Simulation summary

PBEsol ΔSCF on r2SCAN+rVV10 geometries gives an O atom (in ClMoO2; bonded to Mo) of the adsorbed product of the step MoO2Cl2 → MoO2Cl* + Cl* on bare AlN(10-10) (coverage 1.08 per nm²) (remark: not checked against measurements; the product may have lower forms) an O 1s core-level shift with respect to Mo-bound O in gaseous MoO2Cl2 of -2.73 eV.

r2SCAN ΔSCF predicts that an O atom (neighbours Zn at 1.86 Å (which has 3 O), In at 2.04 Å (5 O), In at 2.10 Å (5 O); 3.3 Å from the defect) at an O vacancy (charge +2; the missing O was bonded to 2 In and 1 Ga; nearest metals In at 2.3 Å, Ga at 2.9 Å, In at 3.0 Å, Ga at 3.7 Å and Ga at 3.8 Å) in amorphous InGaZnO4 (remark: not checked against measurements; a learned potential made the glass; without the cell's charged background, about 0.2 eV higher per unit of positive charge) has an oxygen 1s core-level binding energy minus its mean value in the film without defects of -0.14 eV.

PBEsol ΔSCF on r2SCAN+rVV10 geometries gives an O atom (bonded to H and O, and to Ir of the surface) of intact adsorbed H2O2 on pristine Ir(111) (coverage 0.98 per nm²) (remark: not checked against measurements; at best metastable, as a reacted form is lower) an O 1s CLS (ref. O bonded to H and O in gaseous H2O2, work function of the adsorbate-free surface added) of -2.19 eV.

HSE06 ΔSCF predicts that an O atom (bonded to 1 H at 0.99 Å, 1 Zn at 2.04 Å and 2 In at 2.22 to 2.30 Å; bonded to the added H; 2.9 Å into the amorphous InGaZnO4 from the interface) at an O vacancy with added NH (charge +2; 1.4 Å into the amorphous InGaZnO4 from the interface) in a stack of amorphous Al2O3 on amorphous InGaZnO4 (remark: atoms' shifts narrowly missed their lab check; one small model of the interface; includes a wider rearrangement of the stack; the passivant doesn't stay bonded at the defect) has an O 1s core-level shift relative to the same atom in the defect-free structure of 1.73 eV.

r2SCAN ΔSCF predicts that an O atom (neighbours In at 2.11 Å (which has 5 O), In at 2.13 Å (6 O), In at 2.30 Å (5 O), In at 2.38 Å (6 O); 1.7 Å from the defect) at an O vacancy (charge +2; the missing O was bonded to 3 In; nearest metals In at 2.0 Å, In at 2.3 Å, In at 2.7 Å, In at 3.2 Å and In at 3.3 Å) in In-Zn-O in the amorphous phase (In:Zn at. ratio 5:1) (remark: not checked against measurements; a learned potential made the glass; without the cell's charged background, about 0.2 eV higher per unit of positive charge) has an oxygen 1s core-level binding energy minus its mean value in the film without defects of 0.63 eV.

PBEsol ΔSCF on r2SCAN+rVV10 geometries gives an O atom (in CH3O; bonded to C, and to Si of the surface) of reacted SiPh(OMe)3 (split into C8H11O2Si (on O) and CH3O (on Si)) on dried a-SiO2 with strained, exposed Si atoms and 1.4 free OH groups per nm² (coverage 0.69 per nm²) (remark: not checked against measurements; one small patch, and a learned potential made the glass; the surface is metastable, as it has a lower form; other products may be lower) a core-level O 1s binding-energy shift (relative to O bonded to C and Si in gaseous SiPh(OMe)3) of -0.32 eV.

HSE06 ΔSCF on r2SCAN geometries predicts that an O atom (neighbours Zn at 2.02 Å (which has 4 O), In at 2.10 Å (5 O), In at 2.17 Å (5 O), Zn at 2.39 Å (5 O)) in non-crystalline In–Ga–Zn oxide with [In]:[Ga]:[Zn] = 3:1:2 (defect-free, quenched sample 5) (remark: not checked against measurements; a learned potential made the glass) has an oxygen 1s core-level binding energy minus its mean value in the film without defects of -0.60 eV.

r2SCAN ΔSCF on r2SCAN+rVV10 geometries predicts that an O atom (in CHO2; bonded to H and C) of reacted HCOOH (split into CHO2 (on Al and Ru) and H (on Ru)) on clean (110) surface of RuAl (coverage 1.00 per nm²) (remark: not checked against measurements; other products may be lower) has a binding-energy shift ΔEb of the O 1s photoemission peak after adding the work function of the surface without adsorbates, taking O attached to H and C in gas-phase HCOOH as zero of -3.23 eV, an initial-state part of the O 1s shift (relative to O bonded to H and C in gaseous HCOOH, after adding the adsorbate-free surface's work function) of 0.13 eV and a final-state (screening) part of the O 1s shift (relative to O bonded to H and C in gaseous HCOOH, after adding the adsorbate-free surface's work function) of -3.36 eV.

PBEsol ΔSCF on r2SCAN geometries gives zinc-site tin next to oxygen-site sulfur in wurtzite ZnO (P6_3mc) (charge +2, atom: O with 1 Sn at 2.01 Å and 3 Zn at 2.03 to 2.07 Å, 2.0 Å from the defect) (remark: such values missed their lab check) a ΔEB(O 1s) relative to the perfect crystal of 1.21 eV.

PBEsol ΔSCF on r2SCAN+rVV10 geometries predicts that an O atom (bonded to Ru) of intact adsorbed RuO4 on amorphous Si3N4 with NH2 and NH surface densities of 4.3 and 4.3 nm⁻², respectively (coverage 0.86 per nm²) (remark: not checked against measurements; one small patch, and a learned potential made the glass; the surface is metastable, as it has a lower form; a bond of the surface opens; less sure, as electrons probably drifted into a level that the hole pulls down; about the mean of a spin-split line) has an O 1s core-level shift with respect to Ru-bound O in gaseous RuO4 of -5.67 eV.

r2SCAN ΔSCF on r2SCAN+rVV10 geometries predicts that an O atom (in O3Ru; bonded to Ru; one of 2 alike) of reacted RuO4 (split into O3Ru (on Ge and Si) and O (on Si)) on Si0.5Ge0.5(100)-(2×1) with the dangling bond of every dimer atom saturated by one H (coverage 0.82 per nm²) (remark: not checked against measurements; one random arrangement of the alloy; other products may be lower; less sure, as electrons probably drifted into a level that the hole pulls down) has an O 1s core-level shift with respect to Ru-bound O in gaseous RuO4 of -4.38 eV and a screening contribution to the O 1s binding energy shift with respect to O bound to Ru in gaseous RuO4 of -3.12 eV.

r2SCAN ΔSCF gives an O atom (neighbours Ga at 1.91 Å (which has 5 O), In at 2.23 Å (6 O), In at 2.47 Å (6 O), In at 2.50 Å (6 O), In at 2.52 Å (5 O); 2.79 Å from the defect) at interstitial H (charge -1; as H on metal; nearest metals In at 1.8 Å, In at 2.2 Å, Ga at 2.3 Å, In at 2.6 Å and Ga at 3.5 Å) in In-Ga-O in the amorphous phase (In:Ga at. ratio 2:1) (remark: not checked against measurements; a learned potential made the glass; usually not the lowest form at this charge; without the cell's charged background, about 0.2 eV higher per unit of positive charge) an oxygen 1s core-level binding energy minus its mean value in the film without defects of -0.25 eV.